Computed values

r2SCAN meta-GGA run on amorphous In-Ga-Zn oxide (In:Ga:Zn = 5:1:3), O atom (bonded to 2 In and 2 Zn at 2.02 to 2.13 Å), defect-free, quenched sample 3 (remark: such values missed their lab check; a learned potential made the glass) finished: C_Q(¹⁷O) = -2.53 MHz, electric-field-gradient (EFG) asymmetry η = 0.75
HSE06 hybrid DFT run on low quartz (SiO2), mercury atom occupying a silicon lattice site (Hg(Si)), lowest-energy structure taken separately for each charge (remark: the supercell may bias an open shell's anisotropy; not checked against measurements) finished: shift of the defect formation energy on -1.5% hydrostatic volume change, q = -1, Fermi level pinned at the valence band maximum = 71 meV, shift of the defect formation energy on +1.5% hydrostatic volume change, q = -1, Fermi level pinned at the valence band maximum = -68 meV, change in defect formation energy at -2% biaxial strain in the (001) plane for charge state -1, with the Fermi level at the VBM = 218 meV, change in defect formation energy at +2% biaxial strain in the (001) plane for charge state -1, with the Fermi level at the VBM = -216 meV, change in defect formation energy at -1% strain under uniaxial stress along [100] for charge state -1, most favorable orientation, Fermi level at the VBM = 28 meV, change in defect formation energy at +1% strain under uniaxial stress along [100] for charge state -1, most favorable orientation, Fermi level at the VBM = -81 meV
PBEsol + non-self-consistent spin-orbit coupling on rescaled r²SCAN geometries run on WSi2 (No. 139), unsupported nanowire of diameter 1.65 nm with its axis along [100], made, 51 atoms per unit cell, composition W17Si34, T = 300 K, transport along the wire axis (remark: not checked against measurements; functionals differ widely on its moments; the k-mesh may miscount a channel) finished: ballistic conductance G_b = 8.45 G₀, Sharvin conductance per unit cross section G_Sh/A = 0.308 ×10¹⁵ S/m², ratio of ballistic conductance per cross-sectional area to that of the bulk = 2.35, CRTA conductivity divided by the bulk value at identical τ = 0.628
LDA on r²SCAN+rVV10 geometries run on a free-standing (101) film of 4 cation layers cut from polar orthorhombic (Pmn21) HfO2, indexed on a 3.4 × 5.1 × 3.8 Å cell, bare, faces named by its polarization as cut (remark: not checked against measurements; the film left that phase as it relaxed, and what it became depends on the search) finished: surface excess energy per unit area relative to the parent crystal, averaged over both sides = 1.701 J m⁻², ΔE_tot w.r.t. the bulk P21/c phase = 794.7 meV per cation, difference in vacuum energy level, positively poled face minus negatively poled face = 0.00 eV
r2SCAN meta-GGA run on Ru (No. 194), boron interstitial at a coherent twin boundary (CTB) lying on (10-11) finished: Bader charge of B at the lowest-energy site in the fault = -0.09 e, shortest interatomic distance from B at its lowest-energy position in the fault = 2.019 Å, Bader charge on B in the bulk-like region far from the fault = -0.12 e, d_NN(B) far from the fault = 2.014 Å, ΔV_rel at a site remote from the fault plane = 8.6 Å3
transition-state theory on r²SCAN+rVV10 run on Ge(001)-(2×1), bare except at the reaction site, reaction C(CH3)3* → H* + CH2C(CH3)2(g) (β-hydride elimination; the group's β H atom goes to a surface Ge atom that is two bonds from its site) at the two atoms of one dimer (Ge-C(CH3)3 and Ge-H), surface cell area 2.56 nm² (remark: not checked against measurements) finished: common logarithm of the reaction rate constant over the barrier (s⁻¹) at T = 300 °C = -2.4, common logarithm of the reaction rate constant over the barrier (s⁻¹) at T = 400 °C = -0.1, common logarithm of the reaction rate constant over the barrier (s⁻¹) at T = 500 °C = 1.7
r2SCAN meta-GGA run on Ta (Im-3m), interstitial Co (remark: not checked against measurements) finished: solution energy of Co relative to bulk Co = 2.56 eV
LAK on r²SCAN geometries run on amorphous In-Ga-Zn oxide (In:Ga:Zn = 1:1:2), O atom (neighbours Zn at 1.93 Å (which has 3 O), Zn at 1.97 Å (4 O), Zn at 1.98 Å (3 O), Zn at 2.07 Å (4 O); 6.03 Å from the defect) at an O vacancy holding one H (charge 0; as H on metal; the missing O was bonded to 1 In, 1 Ga and 2 Zn; nearest metals Zn at 1.9 Å, Ga at 2.0 Å, In at 2.1 Å, Zn at 2.3 Å and Zn at 3.4 Å) (remark: not checked against measurements; a learned potential made the glass; it may ionize in a larger cell; this form is never the stable one in HSE06) finished: contact hyperfine parameter for O-17 = -54.8 MHz, ¹⁷O HFC tensor principal value of least magnitude = -47.0 MHz, ¹⁷O hyperfine coupling A_yy (intermediate-magnitude principal value) = -47.2 MHz, ¹⁷O hyperfine tensor eigenvalue of greatest magnitude = -70.1 MHz
CCSD(T)//ωB97X-D3(BJ) run on loss of F⁻ from TiOF on gas-phase electron attachment to leave neutral TiO (remark: not checked against measurements; some of this molecule's thresholds have a large triples correction) finished: 0 K thermochemical threshold energy = 2.57 eV
HSE06 at r²SCAN's lattice run on alpha-Al2O3 (No. 167), germanium–hydrogen complex (Ge(Al)–H(i)), charge 0, C3 symmetry, local vibrational mode: the 2nd highest of 2, a bend or wag of H across its bond to Ge, 2-fold degenerate finished: harmonic vibrational frequency = 1246 cm^-1
transition-state theory on r²SCAN+rVV10 run on HfSiO4 glass, one N2 molecule, one amorphous cell, at its Hf4Si2O6 ring bottleneck, nearest atom 1.96 Å from the center in the gas-free matrix, minimum penetrant–matrix distance N–O 2.51 Å (remark: not checked against measurements; a learned potential made the glass; uncertain by an order of magnitude or more; a real film may be far more permeable) finished: base-10 logarithm of the gas permeability of that cell in mol/(m·s·Pa) at 25 °C in the dilute limit = -37.0, base-10 logarithm of the gas permeability of that cell in mol/(m·s·Pa) at 200 °C in the dilute limit = -29.0, base-10 logarithm of the gas permeability of that cell in mol/(m·s·Pa) at 400 °C in the dilute limit = -24.9, base-10 logarithm of the gas permeability of that cell in mol/(m·s·Pa) at 900 °C in the dilute limit = -20.6
r²SCAN+rVV10 run on H adsorbed on clean Cu(100), coverage 7.9 nm⁻², surface unit cell of 1.01 nm² (remark: a rebuilt layer, which a real surface needn't reach; this method missed its lab check on level shifts) finished: WF = 4.72 eV, work function change upon surface modification = 0.13 eV